Calculated properties

## B2 ZrRu
isotropic Eliashberg theory in PBEsol results
superconducting temperature by isotropic Eliashberg theory: 0.0 K

## rhombohedral Hf$_2$Ta$_3$Re (space group R-3m)
isotropic Eliashberg theory in PBEsol results
superconducting temperature by isotropic Eliashberg theory: 1.4 K

## cubic AgTeS (space group P2$_1$3)
isotropic Eliashberg theory in PBEsol results
superconducting temperature by isotropic Eliashberg theory: 5.4 K

## hexagonal CaCuSi (space group P6$_3$/mmc)
isotropic Eliashberg theory in PBEsol results
superconducting temperature by isotropic Eliashberg theory: 0.8 K

## D019 MoRh$_3$
isotropic Eliashberg theory in PBEsol results
superconducting temperature by isotropic Eliashberg theory: 0.6 K

## PtAg (space group P-6m2)
isotropic Eliashberg theory in PBEsol results
superconducting temperature by isotropic Eliashberg theory: 0.0 K

## cubic IrSi$_2$ (space group Fm-3m)
isotropic Eliashberg theory in PBEsol results
superconducting temperature by isotropic Eliashberg theory: 3.6 K

## tetragonal Ti$_2$NbIn (space group P4/mmm)
isotropic Eliashberg theory in PBEsol results
superconducting temperature by isotropic Eliashberg theory: 2.6 K

## RaAu (space group Pm-3m)
isotropic Eliashberg theory in PBEsol results
superconducting temperature by isotropic Eliashberg theory: 0.9 K

## Heusler Rh$_2$CuSn (space group Fm-3m)
isotropic Eliashberg theory in PBEsol results
superconducting temperature by isotropic Eliashberg theory: 0.0 K

## L12 TiIr3 (space group Pm-3m)
isotropic Eliashberg theory in PBEsol results
superconducting temperature by isotropic Eliashberg theory: 0.3 K

## rhombohedral Ti$_3$NbCN$_3$ (space group R3m)
isotropic Eliashberg theory in PBEsol results
superconducting temperature by isotropic Eliashberg theory: 7.8 K

## trigonal Pd$_2$AgH$_2$ (space group P-3m1)
isotropic Eliashberg theory in PBEsol results
superconducting temperature by isotropic Eliashberg theory: 0.0 K

## tetragonal PdPtAuH (space group I4mm)
isotropic Eliashberg theory in PBEsol results
superconducting temperature by isotropic Eliashberg theory: 0.0 K

## tetragonal Nb$_4$Hg (space group I4/mmm)
isotropic Eliashberg theory in PBEsol results
superconducting temperature by isotropic Eliashberg theory: 7.7 K

## orthorhombic Zr$_2$Al$_3$ (space group Fdd2)
isotropic Eliashberg theory in PBEsol results
superconducting temperature by isotropic Eliashberg theory: 0.0 K

## ZrCu2Zn (space group Fm-3m)
isotropic Eliashberg theory in PBEsol results
superconducting temperature by isotropic Eliashberg theory: 0.0 K

## rhombohedral Sc$_2$Ti$_2$NbC$_2$N$_3$ (space group R-3m)
isotropic Eliashberg theory in PBEsol results
superconducting temperature by isotropic Eliashberg theory: 2.1 K

## orthorhombic Zr$_4$Ga$_3$Ge (space group Pmm2)
isotropic Eliashberg theory in PBEsol results
superconducting temperature by isotropic Eliashberg theory: 0.0 K

## Zr3O (space group R-3c)
isotropic Eliashberg theory in PBEsol results
superconducting temperature by isotropic Eliashberg theory: 0.0 K

## orthorhombic Nb$_2$MoGe (space group Ama2)
isotropic Eliashberg theory in r2SCAN results
superconducting temperature by isotropic Eliashberg theory: 1.2 K

## cubic ScBe (space group Pm-3m)
isotropic Eliashberg theory in PBEsol results
superconducting temperature by isotropic Eliashberg theory: 2.3 K

## tetragonal Ti$_2$Nb$_2$Hg (space group I4/mmm)
isotropic Eliashberg theory in PBEsol results
superconducting temperature by isotropic Eliashberg theory: 1.4 K

## tetragonal ReAl (space group P4/nmm)
isotropic Eliashberg theory in PBEsol results
superconducting temperature by isotropic Eliashberg theory: 0.0 K